Task: estimate the transition-state theory on ωB97M-V//r2SCAN+rVV10 result for (cyclopentadienyl)tris(dimethylamido)hafnium adsorbed on a full inhibitor layer of butyltrihydroxysilane (bound by Si(nBu)(OH)3 + NH2* → SiC4H11O3* + NH3; 3.4 per nm²), less one molecule per cell, on amorphous Si₃N₄, surface groups: 4.3 NH₂/nm² + 4.3 NH/nm² (1.16 nm² supercell) (remark: not checked against measurements; one patch of a glass that a learned potential made; the reference layer relaxed to a lower form; the slab has a lower form; with estimated vibrations).
Answer: molecular desorption activation energy from the local Arrhenius slope at 250 °C 1.11 eV, 150 °C rate constant for desorption as the intact molecule, as log10(k/s⁻¹) 5.8, 250 °C rate constant for desorption as the intact molecule, as log10(k/s⁻¹) 8.4 and 350 °C rate constant for desorption as the intact molecule, as log10(k/s⁻¹) 10.1

Task: estimate the transition-state theory on rev-vdW-DF2//r2SCAN+rVV10 result for TaCl5 adsorbed on a full inhibitor layer of butanethiol (bound by BuSH → C4H9S* + ½ H2; 6.1 per nm²), less one molecule per cell, on clean copper (111) surface (1.48 nm² supercell) (remark: not checked against measurements; with estimated vibrations).
Answer: molecular desorption activation energy from the local Arrhenius slope at 400 °C 0.49 eV, 250 °C rate constant for desorption as the intact molecule, as log10(k/s⁻¹) 11.9 and 400 °C rate constant for desorption as the intact molecule, as log10(k/s⁻¹) 13.0

Task: estimate the transition-state theory on r2SCAN+rVV10 result for RuO4 adsorbed on a full inhibitor layer of butylphosphonic acid (bound by BuPO3H2 + OH* → PC4H10O3* + H2O; 3.4 per nm²) on amorphous SiO₂ surface bearing 4.1 OH groups per nm² (1.45 nm² supercell) (remark: not checked against measurements; one patch of a glass that a learned potential made; the slab has a lower form; with estimated vibrations).
Answer: molecular desorption activation energy from the local Arrhenius slope at 250 °C 0.50 eV, log10(ν_des / s⁻¹) for desorption of the intact molecule at 250 °C 15.4, 150 °C rate constant for desorption as the intact molecule, as log10(k/s⁻¹) 9.4, 250 °C rate constant for desorption as the intact molecule, as log10(k/s⁻¹) 10.6 and 350 °C rate constant for desorption as the intact molecule, as log10(k/s⁻¹) 11.4

Task: estimate the transition-state theory on optB88-vdW//r2SCAN+rVV10 result for tricarbonyl(2,3-dimethylbutadiene)ruthenium adsorbed on a full inhibitor layer of pyridine (bound by pyridine → pyridine*; 2.5 per nm²) on bare Ru(0001) (1.57 nm² cell) (remark: not checked against measurements; it binds more strongly between the inhibitors; with estimated vibrations).
Answer: molecular desorption activation energy from the local Arrhenius slope at 250 °C 0.72 eV, 150 °C rate constant for desorption as the intact molecule, as log10(k/s⁻¹) 9.8, 250 °C rate constant for desorption as the intact molecule, as log10(k/s⁻¹) 11.5 and 350 °C rate constant for desorption as the intact molecule, as log10(k/s⁻¹) 12.6

Task: estimate the transition-state theory on rev-vdW-DF2//r2SCAN+rVV10 result for trimethylamine adsorbed on amorphous HfO2 with 6.7 OH per nm² (1.19 nm² cell) (remark: not checked against measurements; one patch of a glass that a learned potential made).
Answer: molecular desorption activation energy from the local Arrhenius slope at 250 °C 0.85 eV, 150 °C rate constant for desorption as the intact molecule, as log10(k/s⁻¹) 7.0, 250 °C rate constant for desorption as the intact molecule, as log10(k/s⁻¹) 9.0, 350 °C rate constant for desorption as the intact molecule, as log10(k/s⁻¹) 10.3 and 450 °C rate constant for desorption as the intact molecule, as log10(k/s⁻¹) 11.2

Q: What does transition-state theory on r2SCAN+rVV10 give for (dimethylamino)trimethylsilane adsorbed on bare WC(0001), ending in W (0.88 nm² cell) (remark: not checked against measurements; a lower, reacted state exists)?
A: The molecular desorption activation energy from the local Arrhenius slope at 250 °C is 1.26 eV, the log10(ν_des / s⁻¹) for desorption of the intact molecule at 250 °C is 19.2, the 150 °C rate constant for desorption as the intact molecule, as log10(k/s⁻¹) is 4.2, the 250 °C rate constant for desorption as the intact molecule, as log10(k/s⁻¹) is 7.1, the 350 °C rate constant for desorption as the intact molecule, as log10(k/s⁻¹) is 9.0 and the 450 °C rate constant for desorption as the intact molecule, as log10(k/s⁻¹) is 10.4.

Q: What does transition-state theory on rev-vdW-DF2//r2SCAN+rVV10 give for tricarbonyl(cycloheptatriene)molybdenum adsorbed on a full inhibitor layer of acetic acid (bound by AcOH → C2H3O2* + ½ H2; 5.6 per nm²), less one molecule per cell, on pristine (100) surface of TiN (1.78 nm² supercell) (remark: not checked against measurements; with estimated vibrations)?
A: The molecular desorption activation energy from the local Arrhenius slope at 250 °C is 0.88 eV, the 150 °C rate constant for desorption as the intact molecule, as log10(k/s⁻¹) is 9.7, the 250 °C rate constant for desorption as the intact molecule, as log10(k/s⁻¹) is 11.7 and the 350 °C rate constant for desorption as the intact molecule, as log10(k/s⁻¹) is 13.1.

Task: estimate the transition-state theory on ωB97M-V//r2SCAN+rVV10 result for MoO2Br2 adsorbed on a full inhibitor layer of acetylacetone (enol) (bound by Hacac + OH* → C5H7O2* + H2O; 3.6 per nm²), less one molecule per cell, on amorphous Al2O3 with 7.2 OH per nm² (1.11 nm² cell) (remark: not checked against measurements; one patch of a glass that a learned potential made; the slab has a lower form; with estimated vibrations).
Answer: molecular desorption activation energy from the local Arrhenius slope at 400 °C 1.21 eV, 250 °C rate constant for desorption as the intact molecule, as log10(k/s⁻¹) 6.2, 400 °C rate constant for desorption as the intact molecule, as log10(k/s⁻¹) 8.9 and 550 °C rate constant for desorption as the intact molecule, as log10(k/s⁻¹) 10.5

Q: What does transition-state theory on rev-vdW-DF2//r2SCAN+rVV10 give for HfCl4 adsorbed on a full inhibitor layer of acetic acid (bound by AcOH + OH* → C2H3O2* + H2O; 5.7 per nm²), less one molecule per cell, on wurtzite-type CoO(0001) surface with a bridging OH coverage of 5.7 nm⁻² (model of the native oxide of Co) (1.40 nm² supercell) (remark: not checked against measurements; this method nearly closes the oxide's gap; with estimated vibrations)?
A: The molecular desorption activation energy from the local Arrhenius slope at 250 °C is 1.71 eV, the 150 °C rate constant for desorption as the intact molecule, as log10(k/s⁻¹) is -2.5, the 250 °C rate constant for desorption as the intact molecule, as log10(k/s⁻¹) is 1.4 and the 350 °C rate constant for desorption as the intact molecule, as log10(k/s⁻¹) is 4.1.

Q: What does transition-state theory on rev-vdW-DF2//r2SCAN+rVV10 give for MoO2Br2 adsorbed on a full inhibitor layer of bis(dimethylamino)dimethylsilane (bound by SiMe2(NMe2)2 → SiC6H17N2* + ½ H2; 2.0 per nm²) on clean molybdenum (110) surface (1.54 nm² supercell) (remark: not checked against measurements; it binds more strongly between the inhibitors; the adsorbed precursor is ionized, so this holds only at about one per cell; with estimated vibrations)?
A: The molecular desorption activation energy from the local Arrhenius slope at 400 °C is 1.10 eV, the 250 °C rate constant for desorption as the intact molecule, as log10(k/s⁻¹) is 6.4, the 400 °C rate constant for desorption as the intact molecule, as log10(k/s⁻¹) is 8.8 and the 550 °C rate constant for desorption as the intact molecule, as log10(k/s⁻¹) is 10.3.

Q: What does transition-state theory on rev-vdW-DF2//r2SCAN+rVV10 give for trichloro(cyclopentadienyl)hafnium adsorbed on clean tungsten (110) surface (1.13 nm² supercell) (remark: this method missed its lab check on desorption; the adsorbed molecule has a nearly broken bond)?
A: The molecular desorption activation energy from the local Arrhenius slope at 250 °C is 2.77 eV, the 150 °C rate constant for desorption as the intact molecule, as log10(k/s⁻¹) is -14.8, the 250 °C rate constant for desorption as the intact molecule, as log10(k/s⁻¹) is -8.5, the 350 °C rate constant for desorption as the intact molecule, as log10(k/s⁻¹) is -4.2 and the 450 °C rate constant for desorption as the intact molecule, as log10(k/s⁻¹) is -1.1.

Task: estimate the transition-state theory on optB88-vdW//r2SCAN+rVV10 result for tetrakis(tert-butoxo)hafnium adsorbed on amorphous TiO₂ surface bearing 4.1 OH groups per nm² (1.46 nm² supercell) (remark: not checked against measurements; crowded by its periodic images; one patch of a glass that a learned potential made).
Answer: molecular desorption activation energy from the local Arrhenius slope at 250 °C 2.55 eV, 150 °C rate constant for desorption as the intact molecule, as log10(k/s⁻¹) -8.4, 250 °C rate constant for desorption as the intact molecule, as log10(k/s⁻¹) -2.6, 350 °C rate constant for desorption as the intact molecule, as log10(k/s⁻¹) 1.3 and 450 °C rate constant for desorption as the intact molecule, as log10(k/s⁻¹) 4.1

Q: What does transition-state theory on rev-vdW-DF2//r2SCAN+rVV10 give for MoO2Cl2 adsorbed on a full inhibitor layer of aniline (bound by aniline + OH* → C6H6N* + H2O; 2.3 per nm²) on monoclinic ZrO₂(1̄11), hydroxylated (4.5 bridging OH per nm²) (1.33 nm² supercell) (remark: not checked against measurements; with estimated vibrations)?
A: The molecular desorption activation energy from the local Arrhenius slope at 400 °C is 1.76 eV, the 250 °C rate constant for desorption as the intact molecule, as log10(k/s⁻¹) is 1.7, the 400 °C rate constant for desorption as the intact molecule, as log10(k/s⁻¹) is 5.5 and the 550 °C rate constant for desorption as the intact molecule, as log10(k/s⁻¹) is 7.9.

Q: What does transition-state theory on rev-vdW-DF2//r2SCAN+rVV10 give for tetrakis(dimethylamido)hafnium adsorbed on a full inhibitor layer of 3-hexyne (bound by hexyne → C6H9* + H*; 2.6 per nm²), less one molecule per cell, on bare C54-TiSi2(001) (1.57 nm² cell) (remark: not checked against measurements; the slab has a lower form; with estimated vibrations)?
A: The molecular desorption activation energy from the local Arrhenius slope at 250 °C is 1.57 eV, the 150 °C rate constant for desorption as the intact molecule, as log10(k/s⁻¹) is 5.3, the 250 °C rate constant for desorption as the intact molecule, as log10(k/s⁻¹) is 8.9 and the 350 °C rate constant for desorption as the intact molecule, as log10(k/s⁻¹) is 11.4.

Task: estimate the transition-state theory on rev-vdW-DF2//r2SCAN+rVV10 result for bis(cyclopentadienyl)dimethylhafnium adsorbed on AlN(0001) with three NH₂ and one NH₃ per four surface Al atoms (1.00 nm² supercell) (remark: not checked against measurements; the polar slab has an unscreened field).
Answer: molecular desorption activation energy from the local Arrhenius slope at 250 °C 0.48 eV, 150 °C rate constant for desorption as the intact molecule, as log10(k/s⁻¹) 11.5 and 250 °C rate constant for desorption as the intact molecule, as log10(k/s⁻¹) 12.6